Nb2MoNi (P4/mmm, #123), (110) face, 6.8 Å slab | vdW-DF-C09 | work function 4.31 eV
Hf2Zr2S5Te3 (Pm, #6), two-dimensional (2D) nanosheet, 1-layer | r2SCAN+D3(BJ) | cleavage energy 0.31 J/m2
Ba2SrWO6 (C2/m), P substituting for O (5-fold site), 1 in 24 | DFT-PBEsol | net spin moment of the cell 1 μB | largest spin moment on one atom 0.453 μB
SrCaPt (F-43m, #216), neutral vacancy on the calcium sublattice, 48-atom simulation cell | DFT (r2SCAN) | mean outward shift of the defect site's first shell of neighbours 0.379 Å | largest shift of a host atom 0.379 Å
Ba6PtSb2 (P31m, #157), arsenic replacing antimony, 1/6 substitution | hybrid DFT (HSE06) | substitution energy 0.10 eV
chromium nitride (P6_3/mmc, #194), (11-20) face, 4.0 Å slab | DFT (LDA) | work function 4.57 eV
KHTeOF4 (P21), neutral F vacancy (site 3 of 4), 32-atom cell, from the pure elements | hybrid DFT (HSE06) | formation energy 4.51 eV
magnesium silicide (Pnma, #62), cadmium replacing magnesium (13-fold site), 1/32 substitution | r2SCAN+SOC | density of states within about 0.4 eV of the Fermi level 0.180 states/eV per atom